Computed values

PbS(100) on top of hexagonal MoTe2(0001) by r2SCAN+rVV10 -> separation work 0.40 J/m², minimum interfacial distance 3.73 Å, interface dipole barrier -0.10 eV